Simulation summary

According to r²SCAN, Cs2ZnO2 [I4/mmm] has a D_calc of 4.50 g/cc, an E_compound − E_competing phases of 31 meV per atom and a cohesion energy of 3.11 eV atom⁻¹.
At the r2SCAN+U level, La12Cu11CoO36 [P-1] shows a D_calc of 7.21 g/cc.
According to r²SCAN, rhombohedral LiHf3N4 (lithium hafnium nitride) [R-3m, no. 166] has a D_calc of 10.76 g/cc, a cohesion energy of 6.72 eV atom⁻¹ and an electronic DOS g(E_F) of 0.143 per eV per atom.
According to r²SCAN, tetragonal NaY3Sc4Si3Te [P4/nmm, no. 129] has a D_calc of 3.91 g/cc, an E_compound − E_competing phases of 101 meV per atom, a cohesion energy of 4.54 eV atom⁻¹ and an electronic DOS g(E_F) of 0.50 per eV per atom.
According to r²SCAN, orthorhombic V3Mo2O12 (vanadium molybdenum oxide) [Pbcn, no. 60] has a D_calc of 3.33 g/cc, an E_compound − E_competing phases of 34 meV per atom, a cohesion energy of 5.84 eV atom⁻¹ and an electronic DOS g(E_F) of 0.21 per eV per atom.
According to r²SCAN, SiC [P3m1] has a D_calc of 3.18 g/cc and a cohesion energy of 6.34 eV atom⁻¹. When SiC (mixed 4H and 6H, P63mc) is measured, the density is 3.21 g/cm³ (ceramic, sintered with 1.5 wt% C added, about 0.6 wt% O in powder). When SiC (phase not stated) is measured, the cohesive energy is 1230 kJ/mol, or 6.374 eV per atom (298 K, enthalpy of atomization at 25 C).
At the r²SCAN level, orthorhombic NiPd2Al2Si (nickel palladium aluminum silicide) [P2_12_12_1, no. 19] shows a D_calc of 7.32 g/cc, an E_compound − E_competing phases of 78 meV per atom, a cohesion energy of 4.82 eV atom⁻¹ and an electronic DOS g(E_F) of 0.25 per eV per atom.
At the r²SCAN level, trigonal ordered WTe0.5S1.5 [P3m1, no. 156] shows a D_calc of 7.91 g/cc, an E_compound − E_competing phases of 73 meV per atom and a cohesion energy of 5.14 eV atom⁻¹.